- N_Si–H complex near the SiO2/Si(001) interface (model 3), in the amorphous SiO2, 0.8 Å away from interface 1: r²SCAN (remark: one site in one model; one charge is only metastable; the passivant doesn't stay bonded at the defect; its depth differs with its charge; the same calculation in HSE06 missed its lab check) (+2/0) charge transition level above the Si VBM -0.86 eV, (+1/0) charge transition level above the Si VBM -1.74 eV
- an O vacancy with 2 N in place of 2 O beside it near the interface of Al2O3 on Si(001), 0.2 Å into the amorphous Al2O3 from interface 1, the upper (001) face of Si against Al2O3: HSE (remark: one site in one model; a metastable level; its rebonding leaves an atom further out short of a bond; its depth differs with its charge; this method missed its lab check) (+1/0) charge transition level above the Si VBM 0.41 eV, (0/-1) charge transition level above the Si VBM 0.45 eV
- H-decorated O vacancy close to the interface of HfO2 on Si(001), interface 1 (upper Si(001) against HfO2) + 6.5 Å into a-HfO2: TASK (remark: one site in one model; one charge is only metastable; the passivant doesn't stay bonded at the defect; an unsure charge correction; its depth differs with its charge; the same calculation in HSE06 missed its lab check) (+3/+1) charge transition level above the Si VBM -0.35 eV
- B on Si's site near the interface of Si4O5N2 on Si(001), 1.1 Å into the Si from interface 1: HSE (remark: one site in one model; this method missed its lab check) (+1/-1) charge transition level above the Si VBM 0.62 eV
- V_N–OH complex near the Si3N4/Si(001) interface, 0.1 Å from interface 1 on the Si side: TASK (remark: one site in one model; a metastable level in HSE06; the passivant doesn't stay bonded at the defect; the same calculation in HSE06 missed its lab check) (+2/+1) charge transition level above the Si VBM 0.07 eV
- interstitial oxygen near the interfaces of a Hf0.5Zr0.5O2/SiO2 bilayer dielectric on Si(001), 1.9 Å into the amorphous Hf0.5Zr0.5O2 from interface 3, the second interface of SiO2 with Hf0.5Zr0.5O2, bonded to 1 Hf + 1 O + 1 Zr at charge 0, bonded to 1 Hf + 1 Zr at charge -2: HSE (remark: one site in one model; one charge is only metastable; includes a wider rearrangement of the stack; the defect moves or rebonds away from this site; not converged with the cell's size; its depth differs with its charge; this method missed its lab check) (0/-2) charge transition level above the Si VBM -1.62 eV, (0/-2) charge transition level below the CBM of Si 2.75 eV, E(0/-2) − E_V, with E_V of amorphous Hf0.5Zr0.5O2 1.64 eV, E_c − E(0/-2), amorphous Hf0.5Zr0.5O2 3.67 eV, E(0/-2) − E_V, with E_V of amorphous SiO2 2.24 eV, E_c − E(0/-2), amorphous SiO2 5.23 eV
- interstitial oxygen near the interfaces of a ZrO2/SiO2 bilayer dielectric on Si(001), 1.5 Å into the amorphous SiO2 from interface 3, the second interface of SiO2 with ZrO2, bonded to 1 O + 1 Si at charge 0, bonded to 2 Si at charge -2: HSE (remark: one site in one model; one charge is only metastable; not converged with the cell's size; this method missed its lab check) (0/-1) charge transition level above the Si VBM -0.25 eV, (0/-1) charge transition level below the CBM of Si 1.37 eV, E(0/-1) − E_V, with E_V of amorphous ZrO2 3.05 eV, E_c − E(0/-1), amorphous ZrO2 2.01 eV, E(0/-1) − E_V, with E_V of amorphous SiO2 3.58 eV, E_c − E(0/-1), amorphous SiO2 3.89 eV
- nitrogen vacancy near the Si2N2O/Si(001) interface, 0.2 Å from interface 1 on the Si side: TASK (remark: one site in one model; the same calculation in HSE06 missed its lab check) (0/-1) charge transition level above the Si VBM 0.51 eV